Computed values

4H-SiC (space group P63mc), F_{C}-B_{C} associate, ground-state configuration in each charge state; HSE06 (remark: its two charges lie on unlike sites or axes; not checked against measurements); thermodynamic transition level ε(+2/0) relative to the valence band maximum at a hydrostatic volumetric strain of -1.5% 1.448 eV; thermodynamic transition level ε(+2/0) relative to the valence band maximum at a hydrostatic volumetric strain of +1.5% 1.457 eV; thermodynamic transition level ε(+2/0) relative to the valence band maximum under -2% biaxial strain in the (001) plane 1.233 eV; thermodynamic transition level ε(+2/0) relative to the valence band maximum under +2% biaxial strain in the (001) plane 1.463 eV; (+2/0) charge transition level above the VBM at -1% strain under uniaxial stress along [100], most favorable defect orientation 1.289 eV; (+2/0) charge transition level above the VBM at +1% strain under uniaxial stress along [100], most favorable defect orientation 1.401 eV
alpha-quartz SiO2 (space group P3221), C on O's site, in its lowest form at each charge; HSE06 (remark: the supercell may bias an open shell's anisotropy; not checked against measurements); thermodynamic transition level ε(-1/-2) relative to the valence band maximum at a hydrostatic volumetric strain of -1.5% 5.649 eV; thermodynamic transition level ε(-1/-2) relative to the valence band maximum at a hydrostatic volumetric strain of +1.5% 5.687 eV; thermodynamic transition level ε(-1/-2) relative to the valence band maximum under -2% biaxial strain in the (001) plane 5.605 eV; thermodynamic transition level ε(-1/-2) relative to the valence band maximum under +2% biaxial strain in the (001) plane 5.727 eV; (-1/-2) charge transition level above the VBM at -1% strain under uniaxial stress along [100], most favorable defect orientation 5.640 eV; (-1/-2) charge transition level above the VBM at +1% strain under uniaxial stress along [100], most favorable defect orientation 5.667 eV
monoclinic Ga2O3, As_{O}, ground-state configuration in each charge state; HSE06 (remark: its two charges lie on unlike sites or axes; not checked against measurements); thermodynamic transition level ε(+1/-1) relative to the valence band maximum at a hydrostatic volumetric strain of -1.5% 3.069 eV; thermodynamic transition level ε(+1/-1) relative to the valence band maximum at a hydrostatic volumetric strain of +1.5% 3.055 eV; thermodynamic transition level ε(+1/-1) relative to the valence band maximum under -2% biaxial strain in the (001) plane 2.823 eV; thermodynamic transition level ε(+1/-1) relative to the valence band maximum under +2% biaxial strain in the (001) plane 3.220 eV; thermodynamic transition level ε(+1/-1) relative to the valence band maximum, uniaxial stress along [100] giving -1% strain 3.005 eV; thermodynamic transition level ε(+1/-1) relative to the valence band maximum, uniaxial stress along [100] giving +1% strain 3.114 eV
GaAs (gallium arsenide), As_{i}, ground-state configuration in each charge state; HSE06; thermodynamic transition level ε(+1/0) relative to the valence band maximum at a hydrostatic volumetric strain of -1.5% 0.895 eV; (+1/0) charge transition level above the VBM at -1% strain under uniaxial stress along [110], most favorable defect orientation 0.866 eV
AlN (aluminum nitride), P_{N}, ground-state configuration in each charge state; HSE06 (remark: not checked against measurements); thermodynamic transition level ε(+1/0) relative to the valence band maximum at a hydrostatic volumetric strain of -1.5% 0.979 eV; thermodynamic transition level ε(+1/0) relative to the valence band maximum at a hydrostatic volumetric strain of +1.5% 0.938 eV; thermodynamic transition level ε(+1/0) relative to the valence band maximum under -2% biaxial strain in the (001) plane 0.966 eV; thermodynamic transition level ε(+1/0) relative to the valence band maximum under +2% biaxial strain in the (001) plane 0.918 eV; (+1/0) charge transition level above the VBM at -1% strain under uniaxial stress along [100], most favorable defect orientation 0.965 eV; (+1/0) charge transition level above the VBM at +1% strain under uniaxial stress along [100], most favorable defect orientation 0.950 eV
wurtzite GaN (space group P63mc), Na on Ga's site, in its lowest form at each charge; HSE06 (remark: not checked against measurements); thermodynamic transition level ε(-1/-2) relative to the valence band maximum at a hydrostatic volumetric strain of -1.5% 1.302 eV; thermodynamic transition level ε(-1/-2) relative to the valence band maximum at a hydrostatic volumetric strain of +1.5% 1.297 eV; thermodynamic transition level ε(-1/-2) relative to the valence band maximum under -2% biaxial strain in the (001) plane 1.284 eV; thermodynamic transition level ε(-1/-2) relative to the valence band maximum under +2% biaxial strain in the (001) plane 1.182 eV; (-1/-2) charge transition level above the VBM at -1% strain under uniaxial stress along [100], most favorable defect orientation 1.268 eV; (-1/-2) charge transition level above the VBM at +1% strain under uniaxial stress along [100], most favorable defect orientation 1.281 eV
HfZrO4 (hafnium zirconium oxide) (space group Pc), Cu_{Hf}, ordered alloy, lowest-energy configuration for each charge state; HSE06 (remark: the supercell may bias an open shell's anisotropy; not checked against measurements); thermodynamic transition level ε(-2/-3) relative to the valence band maximum at a hydrostatic volumetric strain of -1.5% 4.122 eV; thermodynamic transition level ε(-2/-3) relative to the valence band maximum at a hydrostatic volumetric strain of +1.5% 3.844 eV; thermodynamic transition level ε(-2/-3) relative to the valence band maximum under -2% biaxial strain in the (001) plane 4.200 eV; thermodynamic transition level ε(-2/-3) relative to the valence band maximum under +2% biaxial strain in the (001) plane 3.758 eV; thermodynamic transition level ε(-2/-3) relative to the valence band maximum, uniaxial stress along [100] giving -1% strain 3.992 eV; thermodynamic transition level ε(-2/-3) relative to the valence band maximum, uniaxial stress along [100] giving +1% strain 3.966 eV
C (space group Fd-3m), H_{i}-As_{C} associate, ground-state configuration in each charge state; HSE06 (remark: the pair may not be bound); thermodynamic transition level ε(+1/0) relative to the valence band maximum at a hydrostatic volumetric strain of -1.5% 2.337 eV; thermodynamic transition level ε(+1/0) relative to the valence band maximum at a hydrostatic volumetric strain of +1.5% 2.497 eV; (+1/0) transition level above the valence band maximum under -2% biaxial (001) in-plane strain, for the lowest-energy orientation 2.243 eV; (+1/0) transition level above the valence band maximum under +2% biaxial (001) in-plane strain, for the lowest-energy orientation 2.419 eV; (+1/0) charge transition level above the VBM at -1% strain under uniaxial stress along [110], most favorable defect orientation 2.364 eV; (+1/0) charge transition level above the VBM at +1% strain under uniaxial stress along [110], most favorable defect orientation 2.479 eV
β-Si3N4 (space group P63/m), Ti_{i}, ground-state configuration in each charge state; HSE06 (remark: the supercell may bias an open shell's anisotropy; not checked against measurements); thermodynamic transition level ε(+2/+1) relative to the valence band maximum at a hydrostatic volumetric strain of -1.5% 2.782 eV; thermodynamic transition level ε(+2/+1) relative to the valence band maximum at a hydrostatic volumetric strain of +1.5% 2.779 eV; thermodynamic transition level ε(+2/+1) relative to the valence band maximum under -2% biaxial strain in the (001) plane 2.709 eV; thermodynamic transition level ε(+2/+1) relative to the valence band maximum under +2% biaxial strain in the (001) plane 2.841 eV; thermodynamic transition level ε(+2/+1) relative to the valence band maximum, uniaxial stress along [100] giving -1% strain 2.766 eV; thermodynamic transition level ε(+2/+1) relative to the valence band maximum, uniaxial stress along [100] giving +1% strain 2.786 eV
InGaZnO4 (space group P2/m), Li on Zn's site, with its cations ordered, in its lowest form at each charge; HSE06 (remark: the supercell may bias an open shell's anisotropy; not checked against measurements); thermodynamic transition level ε(0/-1) relative to the valence band maximum at a hydrostatic volumetric strain of -1.5% 0.599 eV; thermodynamic transition level ε(0/-1) relative to the valence band maximum at a hydrostatic volumetric strain of +1.5% 0.701 eV; thermodynamic transition level ε(0/-1) relative to the valence band maximum under -2% biaxial strain in the (001) plane 0.791 eV; thermodynamic transition level ε(0/-1) relative to the valence band maximum under +2% biaxial strain in the (001) plane 0.490 eV; thermodynamic transition level ε(0/-1) relative to the valence band maximum, uniaxial stress along [100] giving -1% strain 0.659 eV; thermodynamic transition level ε(0/-1) relative to the valence band maximum, uniaxial stress along [100] giving +1% strain 0.645 eV
Si, C_{i}, ground-state configuration in each charge state; HSE06; thermodynamic transition level ε(+1/0) relative to the valence band maximum at a hydrostatic volumetric strain of -1.5% 0.287 eV; thermodynamic transition level ε(+1/0) relative to the valence band maximum at a hydrostatic volumetric strain of +1.5% 0.317 eV; (+1/0) transition level above the valence band maximum under -2% biaxial (001) in-plane strain, for the lowest-energy orientation 0.135 eV; (+1/0) transition level above the valence band maximum under +2% biaxial (001) in-plane strain, for the lowest-energy orientation 0.089 eV; (+1/0) charge transition level above the VBM at -1% strain under uniaxial stress along [110], most favorable defect orientation 0.216 eV; (+1/0) charge transition level above the VBM at +1% strain under uniaxial stress along [110], most favorable defect orientation 0.261 eV
zinc-blende BN, H_{i}, ground-state configuration in each charge state; HSE06 (remark: a charge isn't stable at this strain; not checked against measurements); thermodynamic transition level ε(0/-1) relative to the valence band maximum at a hydrostatic volumetric strain of -1.5% 3.935 eV; (0/-1) transition level above the valence band maximum under -2% biaxial (001) in-plane strain, for the lowest-energy orientation 3.815 eV
monoclinic HfO2 (space group P21/c), W_{Hf}, ground-state configuration in each charge state; HSE06 (remark: the supercell may bias an open shell's anisotropy; not checked against measurements); thermodynamic transition level ε(+1/0) relative to the valence band maximum at a hydrostatic volumetric strain of -1.5% 3.509 eV; thermodynamic transition level ε(+1/0) relative to the valence band maximum at a hydrostatic volumetric strain of +1.5% 3.443 eV; thermodynamic transition level ε(+1/0) relative to the valence band maximum under -2% biaxial strain in the (001) plane 3.663 eV; thermodynamic transition level ε(+1/0) relative to the valence band maximum under +2% biaxial strain in the (001) plane 3.336 eV; thermodynamic transition level ε(+1/0) relative to the valence band maximum, uniaxial stress along [100] giving -1% strain 3.524 eV; thermodynamic transition level ε(+1/0) relative to the valence band maximum, uniaxial stress along [100] giving +1% strain 3.412 eV
bixbyite In2O3 (space group Ia-3), F on O's site next to interstitial F, in its lowest form at each charge; HSE06 (remark: the supercell may bias an open shell's anisotropy; not checked against measurements); thermodynamic transition level ε(+1/0) relative to the valence band maximum at a hydrostatic volumetric strain of -1.5% 0.331 eV; thermodynamic transition level ε(+1/0) relative to the valence band maximum at a hydrostatic volumetric strain of +1.5% 0.388 eV; (+1/0) transition level above the valence band maximum under +2% biaxial (001) in-plane strain, for the lowest-energy orientation 0.383 eV; (+1/0) charge transition level above the VBM at -1% strain under uniaxial stress along [110], most favorable defect orientation 0.350 eV; (+1/0) charge transition level above the VBM at +1% strain under uniaxial stress along [110], most favorable defect orientation 0.381 eV
zinc-blende AlAs (space group F-43m), vacancy of Al next to a vacancy of As, in its lowest form at each charge; HSE06 (remark: not checked against measurements); thermodynamic transition level ε(+1/0) relative to the valence band maximum at a hydrostatic volumetric strain of -1.5% 0.542 eV; thermodynamic transition level ε(+1/0) relative to the valence band maximum at a hydrostatic volumetric strain of +1.5% 0.591 eV; (+1/0) transition level above the valence band maximum under +2% biaxial (001) in-plane strain, for the lowest-energy orientation 0.529 eV; (+1/0) charge transition level above the VBM at -1% strain under uniaxial stress along [110], most favorable defect orientation 0.505 eV; (+1/0) charge transition level above the VBM at +1% strain under uniaxial stress along [110], most favorable defect orientation 0.565 eV
monoclinic ZrO2 (space group P21/c), vacancy of O next to a vacancy of O, in its lowest form at each charge; HSE06 (remark: the supercell may bias an open shell's anisotropy; its two charges lie on unlike sites or axes; not checked against measurements); thermodynamic transition level ε(+1/0) relative to the valence band maximum at a hydrostatic volumetric strain of -1.5% 4.114 eV; thermodynamic transition level ε(+1/0) relative to the valence band maximum at a hydrostatic volumetric strain of +1.5% 4.072 eV; thermodynamic transition level ε(+1/0) relative to the valence band maximum under -2% biaxial strain in the (001) plane 4.252 eV; thermodynamic transition level ε(+1/0) relative to the valence band maximum under +2% biaxial strain in the (001) plane 3.970 eV; thermodynamic transition level ε(+1/0) relative to the valence band maximum, uniaxial stress along [100] giving -1% strain 4.130 eV; thermodynamic transition level ε(+1/0) relative to the valence band maximum, uniaxial stress along [100] giving +1% strain 4.053 eV
argutite (GeO2), Zn_{Ge}, ground-state configuration in each charge state; HSE06 (remark: the supercell may bias an open shell's anisotropy; not checked against measurements); thermodynamic transition level ε(-1/-2) relative to the valence band maximum at a hydrostatic volumetric strain of -1.5% 1.083 eV; thermodynamic transition level ε(-1/-2) relative to the valence band maximum at a hydrostatic volumetric strain of +1.5% 0.968 eV; thermodynamic transition level ε(-1/-2) relative to the valence band maximum under -2% biaxial strain in the (001) plane 1.067 eV; thermodynamic transition level ε(-1/-2) relative to the valence band maximum under +2% biaxial strain in the (001) plane 0.999 eV; thermodynamic transition level ε(-1/-2) relative to the valence band maximum, uniaxial stress along [100] giving -1% strain 1.037 eV; thermodynamic transition level ε(-1/-2) relative to the valence band maximum, uniaxial stress along [100] giving +1% strain 1.026 eV
cubic Sc2O3 (space group Ia-3), H_{i}-H_{i} associate, ground-state configuration in each charge state; HSE06 (remark: the pair may not be bound; not checked against measurements); thermodynamic transition level ε(+2/0) relative to the valence band maximum at a hydrostatic volumetric strain of -1.5% 3.441 eV; thermodynamic transition level ε(+2/0) relative to the valence band maximum at a hydrostatic volumetric strain of +1.5% 3.467 eV; (+2/0) transition level above the valence band maximum under -2% biaxial (001) in-plane strain, for the lowest-energy orientation 3.385 eV; (+2/0) transition level above the valence band maximum under +2% biaxial (001) in-plane strain, for the lowest-energy orientation 3.414 eV; (+2/0) charge transition level above the VBM at -1% strain under uniaxial stress along [110], most favorable defect orientation 3.429 eV; (+2/0) charge transition level above the VBM at +1% strain under uniaxial stress along [110], most favorable defect orientation 3.449 eV
zinc-blende SiGe, Se_{Si}, ordered alloy, lowest-energy configuration for each charge state; HSE06 (remark: not checked against measurements); thermodynamic transition level ε(+2/+1) relative to the valence band maximum at a hydrostatic volumetric strain of -1.5% 0.396 eV; thermodynamic transition level ε(+2/+1) relative to the valence band maximum at a hydrostatic volumetric strain of +1.5% 0.399 eV; thermodynamic transition level ε(+2/+1) relative to the valence band maximum under -2% biaxial strain in the (001) plane 0.284 eV; thermodynamic transition level ε(+2/+1) relative to the valence band maximum under +2% biaxial strain in the (001) plane 0.217 eV; thermodynamic transition level ε(+2/+1) relative to the valence band maximum, uniaxial stress along [110] giving -1% strain 0.323 eV; thermodynamic transition level ε(+2/+1) relative to the valence band maximum, uniaxial stress along [110] giving +1% strain 0.353 eV
ZnO (zinc oxide), P_{O}, ground-state configuration in each charge state; HSE06 (remark: not checked against measurements); thermodynamic transition level ε(0/-1) relative to the valence band maximum at a hydrostatic volumetric strain of -1.5% 1.812 eV; thermodynamic transition level ε(0/-1) relative to the valence band maximum at a hydrostatic volumetric strain of +1.5% 1.813 eV; thermodynamic transition level ε(0/-1) relative to the valence band maximum under -2% biaxial strain in the (001) plane 1.859 eV; thermodynamic transition level ε(0/-1) relative to the valence band maximum under +2% biaxial strain in the (001) plane 1.905 eV; (0/-1) charge transition level above the VBM at -1% strain under uniaxial stress along [100], most favorable defect orientation 1.832 eV; (0/-1) charge transition level above the VBM at +1% strain under uniaxial stress along [100], most favorable defect orientation 1.816 eV
InP (indium phosphide), H_{i}-V_{In} associate, ground-state configuration in each charge state; HSE06; thermodynamic transition level ε(-1/-2) relative to the valence band maximum at a hydrostatic volumetric strain of -1.5% 0.617 eV; thermodynamic transition level ε(-1/-2) relative to the valence band maximum at a hydrostatic volumetric strain of +1.5% 0.688 eV; (-1/-2) transition level above the valence band maximum under -2% biaxial (001) in-plane strain, for the lowest-energy orientation 0.569 eV; (-1/-2) transition level above the valence band maximum under +2% biaxial (001) in-plane strain, for the lowest-energy orientation 0.599 eV; (-1/-2) charge transition level above the VBM at -1% strain under uniaxial stress along [110], most favorable defect orientation 0.598 eV; (-1/-2) charge transition level above the VBM at +1% strain under uniaxial stress along [110], most favorable defect orientation 0.644 eV
θ-Al2O3 (space group C2/m), Si_{Al}, ground-state configuration in each charge state; HSE06 (remark: not checked against measurements); thermodynamic transition level ε(+1/-1) relative to the valence band maximum at a hydrostatic volumetric strain of -1.5% 6.252 eV; thermodynamic transition level ε(+1/-1) relative to the valence band maximum at a hydrostatic volumetric strain of +1.5% 6.144 eV; thermodynamic transition level ε(+1/-1) relative to the valence band maximum under -2% biaxial strain in the (001) plane 6.218 eV; thermodynamic transition level ε(+1/-1) relative to the valence band maximum under +2% biaxial strain in the (001) plane 6.167 eV; thermodynamic transition level ε(+1/-1) relative to the valence band maximum, uniaxial stress along [100] giving -1% strain 6.224 eV; thermodynamic transition level ε(+1/-1) relative to the valence band maximum, uniaxial stress along [100] giving +1% strain 6.171 eV
Ge, O_{i}-V_{Ge} associate, ground-state configuration in each charge state; HSE06; thermodynamic transition level ε(0/-1) relative to the valence band maximum at a hydrostatic volumetric strain of -1.5% 0.346 eV; thermodynamic transition level ε(0/-1) relative to the valence band maximum at a hydrostatic volumetric strain of +1.5% 0.305 eV; (0/-1) transition level above the valence band maximum under -2% biaxial (001) in-plane strain, for the lowest-energy orientation 0.354 eV; (0/-1) transition level above the valence band maximum under +2% biaxial (001) in-plane strain, for the lowest-energy orientation 0.145 eV; (0/-1) charge transition level above the VBM at -1% strain under uniaxial stress along [110], most favorable defect orientation 0.260 eV; (0/-1) charge transition level above the VBM at +1% strain under uniaxial stress along [110], most favorable defect orientation 0.280 eV